Computed values

At the DFT-HSE06 level, Ti-site Sb (SbTi) in tetragonal BTO (space group P4mm, No. 99) (remark: the perfect host is probably unstable at 0 K) shows a distance from the Sb atom to its nearest neighbour, O (charge +1) of 1.97 Å, a displacement of the Sb atom from the lattice site (charge +1) of 0.15 Å, a distance from the Sb atom to its nearest neighbour, O (charge 0) of 1.97 Å, a displacement of the Sb atom from the lattice site (charge 0) of 0.14 Å, a distance from the Sb atom to its nearest neighbour, O (charge -1) of 2.01 Å and a displacement of the Sb atom from the lattice site (charge -1) of 0.03 Å.
At the DFT-HSE06 level, Sb on Sr's site in Aurivillius-phase SrBi2Ta2O9 (space group Cmc21) (remark: this charge state isn't settled) shows a distance from the Sb atom to its nearest neighbour, O (charge +3) of 1.97 Å, a displacement of the Sb atom from the lattice site (charge +3) of 0.66 Å, a distance from the Sb atom to its nearest neighbour, O (charge +1) of 2.04 Å and a displacement of the Sb atom from the lattice site (charge +1) of 0.54 Å.